Simulation summary

PtNiZn3 (space group C2/c); DFT (PBEsol); lowest optical-branch frequency at the BZ center (negative for an imaginary mode) 60.03 1/cm
monoclinic InO$_{4}$Ta (space group C2/m), substitutional tungsten impurity at the tantalum site, substitution level 1/6; WC; cell spin magnetic moment 1 μB; maximum local spin moment 0.657 μB
rhombohedral C$_{4}$Nb$_{2}$TaV (space group R$\bar{3}$m); HLE17; density of states within about 0.4 eV of the Fermi energy 0.487 states/eV per atom
monoclinic Sc$_{7}$Y$_{3}$ (space group C2/m); r2SCAN+D3(BJ)-ATM; density of states within about 0.2 eV of the Fermi energy 1.833 states/eV per atom